First-principles data

[rVV10] MnIrO₄ (space group P2₁): mean Ir-site bond distance (CN = 6) = 2.030 angstrom
[DFT (r2SCAN)] NiIrGe₂ (space group P2₁/m): mean Ir-site bond distance (CN = 6) = 2.519 angstrom
[r2SCAN+D3(BJ)] VSnIrS₆ (space group Cm): mean Ir-site bond distance (CN = 6) = 2.387 angstrom
[rev-vdW-DF2] VIrSe₄ (space group C2/m): mean Ir-site bond distance (CN = 6) = 2.514 angstrom